DFT results

According to r²SCAN+rVV10, NbTaAl$_2$Ba$_4$O$_{12}$ (space group I4/mmm, tetragonal) has a G$_{VRH}$ of 118.2 GPa, an isotropic Young's modulus in the Voigt–Reuss–Hill (VRH) scheme of 290.1 GPa, a second-order elastic constant C$_{11}$ of 363.7 GPa, a second-order elastic constant C$_{12}$ of 89.13 GPa and a second-order elastic constant C$_{13}$ of 112.4 GPa.
At the Stillinger-Weber (force field) level, Cd2Zn3S4Se (space group R3m) shows a G$_{VRH}$ of 33.90 GPa, an isotropic Young's modulus in the Voigt–Reuss–Hill (VRH) scheme of 89.14 GPa, a second-order elastic constant C$_{11}$ of 132.7 GPa, a second-order elastic constant C$_{12}$ of 56.27 GPa, a second-order elastic constant C$_{13}$ of 53.53 GPa and a second-order elastic constant C$_{33}$ of 130.5 GPa.
According to MACE-MPA-0 (machine-learned potential), LuNbO4 (space group Cmmm) has a G$_{VRH}$ of 77.82 GPa, an isotropic Young's modulus in the Voigt–Reuss–Hill (VRH) scheme of 202.8 GPa, a ν$_{VRH}$ of 0.303, a polycrystalline longitudinal sound velocity of 6.268 km s⁻¹, a transverse acoustic velocity v$_T$ in polycrystalline form of 3.332 km s⁻¹ and an elastic Debye temperature θ$_D$ of 470.2 K.
According to PET-OMat-S (machine-learned potential), NiCo$_2$Nb (space group P4/mmm, tetragonal) has a G$_{VRH}$ of 59.98 GPa, an isotropic Young's modulus in the Voigt–Reuss–Hill (VRH) scheme of 161.7 GPa, a second-order elastic constant C$_{11}$ of 273.4 GPa, a second-order elastic constant C$_{12}$ of 117.0 GPa, a second-order elastic constant C$_{13}$ of 151.1 GPa and a second-order elastic constant C$_{33}$ of 216.7 GPa.
According to Stillinger-Weber (force field), Hg$_5$Se$_2$Te$_3$ (space group Cm, monoclinic) has a G$_{VRH}$ of 15.81 GPa, an isotropic Young's modulus in the Voigt–Reuss–Hill (VRH) scheme of 42.53 GPa, a ν$_{VRH}$ of 0.345, a polycrystalline longitudinal sound velocity of 2.860 km s⁻¹, a transverse acoustic velocity v$_T$ in polycrystalline form of 1.391 km s⁻¹ and an elastic Debye temperature θ$_D$ of 147.6 K.
According to PBE, ScBaGeH (space group P$\bar{6}$m2, hexagonal) has a G$_{VRH}$ of 26.59 GPa, an isotropic Young's modulus in the Voigt–Reuss–Hill (VRH) scheme of 66.75 GPa, a ν$_{VRH}$ of 0.255, a polycrystalline longitudinal sound velocity of 4.191 km s⁻¹, a transverse acoustic velocity v$_T$ in polycrystalline form of 2.403 km s⁻¹ and an elastic Debye temperature θ$_D$ of 279.1 K.
According to MEAM (force field), Ni$_6$FeMn (space group P4/mmm, tetragonal) has a G$_{VRH}$ of 78.84 GPa, an isotropic Young's modulus in the Voigt–Reuss–Hill (VRH) scheme of 206.6 GPa, a second-order elastic constant C$_{11}$ of 293.3 GPa, a second-order elastic constant C$_{12}$ of 100.8 GPa, a second-order elastic constant C$_{13}$ of 147.9 GPa and a second-order elastic constant C$_{33}$ of 252.1 GPa.
In the lab, ZrO2 (Fm-3m) shows a Young's modulus of 200 GPa (cubic, ceramic, 293 K), a C11 of 410 GPa (cubic, single crystal, Y2O3-stabilised, 4-20 wt% Y2O3), a C12 of 110 GPa (cubic, single crystal, Y2O3-stabilised, 4-20 wt% Y2O3), a C44 of 60 GPa (cubic, single crystal) and a Poisson's ratio of 0.31 (cubic, 298 K). In the lab, ZrO2 (phase not stated) shows a shear modulus of 95 GPa (ceramic, 298 K, dense, CaO-stabilised). According to MACE-MPA-0 (machine-learned potential), cubic zirconia (space group Fm$\bar{3}$m, cubic) has a G$_{VRH}$ of 81.95 GPa, an isotropic Young's modulus in the Voigt–Reuss–Hill (VRH) scheme of 219.9 GPa, a second-order elastic constant C$_{11}$ of 509.4 GPa, a second-order elastic constant C$_{12}$ of 91.98 GPa, a second-order elastic constant C$_{44}$ of 38.58 GPa and a ν$_{VRH}$ of 0.342.
At the optB88-vdW level, rocksalt thallium iodide shows a G$_{VRH}$ of 6.59 GPa, an isotropic Young's modulus in the Voigt–Reuss–Hill (VRH) scheme of 17.54 GPa, a relative energy E$_{rel}$ (reference: Cmcm structure) of 1.22 meV/atom and a ν$_{VRH}$ of 0.330.
At the PBEsol level, Cd$_2$AsCl (space group R3m, rhombohedral) (remark: doubtful) shows a G$_{VRH}$ of 9.97 GPa, an isotropic Young's modulus in the Voigt–Reuss–Hill (VRH) scheme of 27.20 GPa, a second-order elastic constant C$_{11}$ of 71.54 GPa, a second-order elastic constant C$_{12}$ of 43.02 GPa, a second-order elastic constant C$_{13}$ of 16.95 GPa and a second-order elastic constant C$_{33}$ of 35.53 GPa.
At the PET-OMat-S (machine-learned potential) level, RbSn2AsBr2 (space group No. 187) shows a G$_{VRH}$ of 10.27 GPa, an isotropic Young's modulus in the Voigt–Reuss–Hill (VRH) scheme of 27.09 GPa, a second-order elastic constant C$_{11}$ of 32.88 GPa, a second-order elastic constant C$_{12}$ of 19.01 GPa, a second-order elastic constant C$_{13}$ of 17.83 GPa and a second-order elastic constant C$_{33}$ of 52.15 GPa.
At the PET-OMat-S (machine-learned potential) level, Fe$_2$BiTiO$_6$ (space group R3, rhombohedral) shows a G$_{VRH}$ of 36.74 GPa, an isotropic Young's modulus in the Voigt–Reuss–Hill (VRH) scheme of 101.3 GPa, a second-order elastic constant C$_{11}$ of 238.9 GPa, a second-order elastic constant C$_{12}$ of 130.9 GPa, a second-order elastic constant C$_{13}$ of 94.77 GPa and a second-order elastic constant C$_{33}$ of 166.4 GPa.